Simulation summary

At the PBEsol level, monoclinic Ti2Cu3 (C2/m) (remark: without LO-TO splitting) shows a highest phonon wavenumber at q = 0 (without LO–TO splitting) of 297 cm^-1.
At the EAM (force field) level, tetragonal Zr2TiPt (P4/mmm) (remark: without LO-TO splitting) shows a highest phonon wavenumber at q = 0 (without LO–TO splitting) of 217 cm^-1.
At the r2SCAN+D3(BJ) level, trigonal ordered PtS0.75Se1.25 (P3m1) (remark: without LO-TO splitting) shows a highest phonon wavenumber at q = 0 (without LO–TO splitting) of 321 cm^-1.
According to PBEsol, monoclinic Mg2CdS3 (Cc) (lattice parameters set to Mg2ZnS3 values) (remark: without LO-TO splitting) has a highest phonon wavenumber at q = 0 (without LO–TO splitting) of 400 cm^-1.
According to PBEsol, tetragonal Ti2NbAl5 (I4/mmm) (remark: without LO-TO splitting) has a highest phonon wavenumber at q = 0 (without LO–TO splitting) of 340 cm^-1.
According to PBEsol, hexagonal AgZnSn (P6_3mc) (remark: without LO-TO splitting) has a highest phonon wavenumber at q = 0 (without LO–TO splitting) of 175 cm^-1.
According to PBEsol, LaCeIr2Ga6 (Amm2) (+2% biaxial strain in the (001) plane, other dimensions held) (remark: without LO-TO splitting) has a highest phonon wavenumber at q = 0 (without LO–TO splitting) of 245 cm^-1.
According to HSEsol, tetragonal SrRh2B2N (I4/mmm) (at 2.5 gigapascals) (remark: without LO-TO splitting) has a highest phonon wavenumber at q = 0 (without LO–TO splitting) of 1222 cm^-1.